Simulation summary

According to OFR2, CaMg2Ge2 (space group I4/mmm, #139) has an E_form of -0.45 eV atom⁻¹.